Within r²SCAN+rVV10, the etch step (*N)2(*NH)SiF + HF(g) + HF(g) → (*N)(*NH)SiF2 + *NH + HF(g) (HF breaking the Si-N back bond (to *N), with a second HF as the proton's relay) on β-Si3N4(0001) with 6.0 OH and 6.0 NH per nm² (1.50 nm² cell) (remark: one edge is a state of the slab's back; the surface is metastable, as it has a lower form) is found to have a highest occupied level of the slab relative to the vacuum level before reaction of -6.56 eV, an E_LUMO − E_vac of the slab before reaction of -1.94 eV, a highest occupied eigenvalue of the reacted slab, referenced to the vacuum level, with no gas-phase products present of -6.57 eV and a vacuum-referenced energy of the slab's lowest unoccupied state after reaction and desorption of any volatile product of -1.93 eV. Within r²SCAN+rVV10, a full inhibitor layer of bis(dimethylamino)dimethylsilane (bound by SiMe2(NMe2)2 + H* → SiC4H12N* + C2H7N) on Cu₂O(100) model of the Cu native oxide, with 5.6 bridging OH sites per nm² (lateral cell area 1.43 nm², 1.4 molecules per square nanometre) is found to have a highest occupied Kohn-Sham eigenvalue of the slab, measured from the vacuum level of -3.71 eV and a LUMO energy of the slab relative to the vacuum level of -2.55 eV.